First-principles data

1. MoCoNi$_2$(100) slab (space group I4/mmm), 3.5 Å film: DFT-r2SCAN average nearest-neighbour interatomic distance 2.340 Å, geometric slab thickness excluding atomic radii 1.657 Å, separation of the closest pair of atoms 2.271 Å
2. Pd$_3$Se(100) slab (space group I-4), 12.6 Å film: DFT-PBEsol average nearest-neighbour interatomic distance 2.479 Å, geometric slab thickness excluding atomic radii 11.91 Å, separation of the closest pair of atoms 2.377 Å
3. Pd$_3$AuCu(001) slab (space group C2/c), 4.5 Å film: DFT-r2SCAN average nearest-neighbour interatomic distance 2.670 Å, geometric slab thickness excluding atomic radii 2.436 Å, separation of the closest pair of atoms 2.641 Å
4. HfSnS$_2$Te$_2$ (space group P2/m), ultrathin sheet, 2 layers: r²SCAN+D3(BJ) average nearest-neighbour interatomic distance 2.658 Å, thickness excluding van der Waals radii 10.29 Å, average layer-to-layer distance 6.550 Å
5. TaCo$_2$NiSi$_5$(11-20) slab (space group P3m1), 7.6 Å film: DFT-PBEsol average nearest-neighbour interatomic distance 2.285 Å, geometric slab thickness excluding atomic radii 5.950 Å, separation of the closest pair of atoms 2.234 Å
6. LaFeSi$_2$(100) slab (space group Cmcm), 10.3 Å film: DFT-r2SCAN average nearest-neighbour interatomic distance 2.520 Å, geometric slab thickness excluding atomic radii 9.094 Å, separation of the closest pair of atoms 2.294 Å
7. Na$_2$CrF$_4$(010) slab (space group P2$_1$/c), 14.0 Å film: DFT-HSE06 average nearest-neighbour interatomic distance 2.055 Å, geometric slab thickness excluding atomic radii 12.97 Å, separation of the closest pair of atoms 1.973 Å
8. URuGa(10-10) slab (space group P-62m), 5.8 Å film: DFT-PBEsol average nearest-neighbour interatomic distance 2.610 Å, geometric slab thickness excluding atomic radii 4.457 Å, separation of the closest pair of atoms 2.517 Å
9. HfSb2 (space group Pnnm), (010) surface, 11.2 Å film: DFT-r2SCAN average nearest-neighbour interatomic distance 2.930 Å, geometric slab thickness excluding atomic radii 10.67 Å, separation of the closest pair of atoms 2.895 Å
10. VMnAl$_2$, thin (110)-oriented layer, about 12 Å thick, with In for the outermost Al: DFT-PBEsol (remark: doubtful) average nearest-neighbour interatomic distance 2.490 Å, thickness excluding van der Waals radii 12.25 Å, nearest-neighbor distance between a substituted site and the rest of the film 2.729 Å
11. Ru$_5$Rh(10-10) slab (space group R32), 4.0 Å film: DFT-r2SCAN average nearest-neighbour interatomic distance 2.458 Å, geometric slab thickness excluding atomic radii 2.666 Å, separation of the closest pair of atoms 2.403 Å
12. In$_3$PAs$_2$(100) slab (space group Imm2), 4.3 Å film: DFT-r2SCAN average nearest-neighbour interatomic distance 2.533 Å, geometric slab thickness excluding atomic radii 2.777 Å, separation of the closest pair of atoms 2.488 Å
13. W$_4$Mo$_3$(001) slab (space group C2/m), 10.4 Å film: DFT-r2SCAN average nearest-neighbour interatomic distance 2.626 Å, geometric slab thickness excluding atomic radii 9.264 Å, separation of the closest pair of atoms 2.554 Å
14. PbSe(10-10) slab (space group P6$_3$/mmc), 10.9 Å film: DFT-r2SCAN average nearest-neighbour interatomic distance 2.989 Å, geometric slab thickness excluding atomic radii 9.437 Å, separation of the closest pair of atoms 2.965 Å
15. Sc3Se2S (space group Immm), (100) surface, 3.7 Å film: DFT-r2SCAN average nearest-neighbour interatomic distance 2.509 Å, geometric slab thickness excluding atomic radii 3.034 Å, separation of the closest pair of atoms 2.418 Å
16. HfTaNiSi$_2$(010) slab (space group C2/m), 3.8 Å film: DFT-r2SCAN average nearest-neighbour interatomic distance 2.441 Å, geometric slab thickness excluding atomic radii 2.507 Å, separation of the closest pair of atoms 2.331 Å
17. CrMn2Ni (space group P4/mmm), (110) surface, 4.1 Å film: DFT-PBEsol (remark: doubtful) average nearest-neighbour interatomic distance 2.389 Å, geometric slab thickness excluding atomic radii 2.163 Å, separation of the closest pair of atoms 2.380 Å
18. TaNb4Ga3 (space group I4/mcm), (101) surface, 4.5 Å film: DFT-r2SCAN average nearest-neighbour interatomic distance 2.634 Å, geometric slab thickness excluding atomic radii 2.772 Å, separation of the closest pair of atoms 2.503 Å
19. Sc$_4$C$_2$F(11-20) slab (space group R-3m), 6.6 Å film: DFT-PBEsol average nearest-neighbour interatomic distance 2.136 Å, geometric slab thickness excluding atomic radii 4.787 Å, separation of the closest pair of atoms 2.082 Å
20. HfZrBi(110) slab (space group I4mm), 5.3 Å film: DFT-r2SCAN average nearest-neighbour interatomic distance 2.842 Å, geometric slab thickness excluding atomic radii 3.904 Å, separation of the closest pair of atoms 2.701 Å
21. La$_6$GeTe$_3$S$_2$(010) slab (space group C2/m), 12.9 Å film: DFT-r2SCAN average nearest-neighbour interatomic distance 3.007 Å, geometric slab thickness excluding atomic radii 11.33 Å, separation of the closest pair of atoms 2.898 Å
22. Au2Ag3 (space group Fdd2), (100) surface, 9.7 Å film: DFT-r2SCAN average nearest-neighbour interatomic distance 2.799 Å, geometric slab thickness excluding atomic radii 7.331 Å, separation of the closest pair of atoms 2.788 Å
23. Pb$_3$SnSe$_4$, thin (110)-oriented layer, about 12 Å thick ({100} on the underlying cubic axes), with Zn for the outermost Sn: DFT-PBEsol average nearest-neighbour interatomic distance 2.762 Å, thickness excluding van der Waals radii 9.111 Å, nearest-neighbor distance between a substituted site and the rest of the film 2.464 Å
24. YScCS(11-20) slab (space group P6$_3$mc), 3.5 Å film: DFT-HSE06 average nearest-neighbour interatomic distance 2.236 Å, geometric slab thickness excluding atomic radii 2.212 Å, separation of the closest pair of atoms 2.071 Å
25. SrIrCuZn (space group R3m), (11-20) surface, 8.6 Å film: DFT-r2SCAN average nearest-neighbour interatomic distance 2.568 Å, geometric slab thickness excluding atomic radii 6.612 Å, separation of the closest pair of atoms 2.446 Å
26. Ni$_3$AuSn$_6$(11-20) slab (space group R-3m), 6.4 Å film: DFT-r2SCAN average nearest-neighbour interatomic distance 2.594 Å, geometric slab thickness excluding atomic radii 4.679 Å, separation of the closest pair of atoms 2.524 Å
27. InPbClI2 (space group Cmcm), sheet, 3 layers: r²SCAN+rVV10 average nearest-neighbour interatomic distance 3.065 Å, thickness excluding van der Waals radii 21.01 Å, average layer-to-layer distance 7.470 Å
28. AgInSTe(010) slab (space group Cc), 8.6 Å film: DFT-HSE06 average nearest-neighbour interatomic distance 2.530 Å, geometric slab thickness excluding atomic radii 7.255 Å, separation of the closest pair of atoms 2.357 Å
29. HfZrMoZn(110) slab (space group F-43m), 7.0 Å film: DFT-r2SCAN average nearest-neighbour interatomic distance 2.791 Å, geometric slab thickness excluding atomic radii 4.671 Å, separation of the closest pair of atoms 2.720 Å
30. Ba$_2$SrSn$_2$Sb$_4$(010) slab (space group C2/m), 5.3 Å film: DFT-r2SCAN average nearest-neighbour interatomic distance 3.083 Å, geometric slab thickness excluding atomic radii 3.209 Å, separation of the closest pair of atoms 2.851 Å
31. AgNiO2 (space group C2/m), (100) surface, 15.6 Å film: DFT-r2SCAN average nearest-neighbour interatomic distance 1.915 Å, geometric slab thickness excluding atomic radii 14.81 Å, separation of the closest pair of atoms 1.837 Å
32. Hf$_2$RhZn, thin (110)-oriented layer, about 9 Å thick, with Ir for the outermost Rh: DFT-PBEsol average nearest-neighbour interatomic distance 2.739 Å, thickness excluding van der Waals radii 7.240 Å, nearest-neighbor distance between a substituted site and the rest of the film 2.634 Å